DFT results

Formula & Space group & Theory & Result & experimental value \\
\hline
MnZn$_2$Te$_3$ & Cc, no. 9 & r2SCAN+rVV10 & hole mass (along b) 0.84 m_e; hole mass (at 8° from a) 0.85 m_e; hole mass (at 8° from the normal to the ab plane) 1.4 m_e & - \\
ordered Cs$_{0.75}$Na$_{0.25}$Ge & Cmcm, no. 63 & r2SCAN & hole mass (along a) 0.99 m_e; hole mass (along b) 5.0 m_e; hole mass (along c) 6.6 m_e & - \\
SbPO4 & Cmcm & r2SCAN & hole mass (along a) 0.38 m_e; hole mass (along c) 0.78 m_e; hole mass (along b) 4.5 m_e & - \\
monoclinic CeAg₃F₇ & Cm & r2SCAN & hole mass (along c) 5.9 m_e; hole mass (along b) 12 m_e & - \\
Bi4(P2Se6)3 & P21/c & r2SCAN+rVV10 & hole mass (at 4° from a) 1.0 m_e; hole mass (along b) 3.4 m_e; hole mass (at 4° from the normal to the ab plane) 4.3 m_e & - \\
Cu2InAlSe4 & I-4 & r2SCAN & hole mass (in the ab plane) 1.1 m_e; hole mass (along c) 0.96 m_e & - \\
BaZrB$_2$O$_6$ & R-3, no. 148 & r2SCAN & hole mass (in the ab plane) 2.4 m_e; hole mass (along c) 12 m_e & - \\
SnBi$_2$S$_4$ & Pnma, no. 62 & r2SCAN+rVV10 & hole mass (along b) 0.25 m_e; hole mass (along c) 1.2 m_e; hole mass (along a) 1.7 m_e & - \\
Bi$_3$SrO$_4$I$_3$ & I4mm, no. 107 & r2SCAN+rVV10 & hole mass (in the ab plane) 0.67 m_e & - \\
MnKRb$_2$F$_6$ & I4/m, no. 87 & r2SCAN+U & hole mass (along c) 2.3 m_e & - \\
ZnS & P3m1 & r2SCAN & hole mass (in the ab plane) 1.1 m_e; hole mass (along c) 2.0 m_e & ZnS (hexagonal): hole mass = 1.4 m_e (along c, heavy hole); ZnS (α, P63mc): hole mass = 0.5 m_e (in the basal plane) \\
ZnCaAs & C2/m, no. 12 & r2SCAN & hole mass (at 2° from the normal to the bc plane) 0.14 m_e; hole mass (along b) 0.39 m_e; hole mass (at 2° from c) 0.90 m_e & - \\
CdNa$_4$Si$_2$Se$_6$ & C2, no. 5 & r2SCAN & hole mass (at 16° from [10−1]) 1.8 m_e; hole mass (along b) 2.0 m_e; hole mass (at 10° from [101]) 3.1 m_e & - \\
TiCuKBr$_6$ & C2, no. 5 & r2SCAN+rVV10 & hole mass (along b) 1.1 m_e; hole mass (along a) 8.6 m_e & - \\
CoPb$_2$TeO$_6$ & P-1, no. 2 & r2SCAN+U & hole mass (at 13° from [01−1]) 2.4 m_e; hole mass (at 9° from [1−1−1]) 3.6 m_e; hole mass (at 12° from a) 4.3 m_e & - \\
Sr2InOsO6 & P21/c & r2SCAN & hole mass (normal to the ab plane) 1.9 m_e; hole mass (along b) 2.9 m_e; hole mass (along a) 3.2 m_e & - \\
C$_{16}$H$_{12}$Cl$_2$CoN$_8$ & P-1, no. 2 & r2SCAN+rVV10 & hole mass (along b) 1.2 m_e & - \\
HgAgKSe$_2$ & C2/m, no. 12 & r2SCAN+rVV10 & hole mass (along b) 0.14 m_e; hole mass (at 2° from the normal to the bc plane) 2.5 m_e; hole mass (at 2° from c) 15 m_e & - \\
sillimanite (Al$_2$SiO$_5$) & Pnma, no. 62 & r2SCAN & hole mass (along c) 2.5 m_e; hole mass (along a) 4.0 m_e; hole mass (along b) 4.8 m_e & - \\
AlAsO$_3$ & R-3, no. 148 & r2SCAN+rVV10 & hole mass (in the ab plane) 0.97 m_e; hole mass (along c) 2.8 m_e & - \\
PuOF2 & C2/c & r2SCAN & hole mass (at 3° from the normal to the ab plane) 1.4 m_e; hole mass (along b) 7.0 m_e; hole mass (at 3° from a) 7.8 m_e & - \\
triclinic C₁₄H₁₂AgN₃O₅ & P1̄ & r2SCAN+rVV10 & hole mass (at 3° from a) 21 m_e; hole mass (along c) 31 m_e & - \\
cristobalite-type BPO4 & I-4 & r2SCAN & hole mass (in the ab plane) 4.4 m_e; hole mass (along c) 3.8 m_e & - \\
RbInC$_2$O$_6$ & R-3, no. 148 & r2SCAN & hole mass (in the ab plane) 4.3 m_e; hole mass (along c) 45 m_e & - \\
GdYH2I4 & P-6m2 & r2SCAN+rVV10 & hole mass (in the ab plane) 1.4 m_e; hole mass (along c) 0.92 m_e & - \\
C$_{15}$H$_9$F$_5$N$_2$O$_3$ & P-1, no. 2 & r2SCAN+rVV10 & hole mass (along a) 1.1 m_e; hole mass (along [01−1]) 8.9 m_e & - \\
C$_{14}$H$_{16}$CuN$_8$O$_{10}$ & P-1, no. 2 & r2SCAN+rVV10 & hole mass (at 2° from b) 1.7 m_e; hole mass (at 15° from [1−11]) 15 m_e & - \\
LaKCs$_2$Br$_6$ & P2$_1$/c, no. 14 & r2SCAN+rVV10 & hole mass (along b) 12 m_e; hole mass (at 12° from a) 21 m_e; hole mass (at 12° from the normal to the ab plane) 32 m_e & - \\
Am$_2$BaFr$_2$O$_7$ & I4/mmm, no. 139 & r2SCAN & hole mass (in the ab plane) 3.1 m_e & - \\
CeVO4F & C2/m & r2SCAN & hole mass (at 4° from the normal to the ab plane) 2.0 m_e; hole mass (at 4° from a) 3.5 m_e; hole mass (along b) 17 m_e & - \\
PbAc$_2$At$_2$ & R-3m, no. 166 & r2SCAN+rVV10 & hole mass (in the ab plane) 1.0 m_e; hole mass (along c) 10 m_e & - \\
MgZnW2N4 & P-3m1 & r2SCAN & hole mass (in the ab plane) 0.51 m_e; hole mass (along c) 0.81 m_e & - \\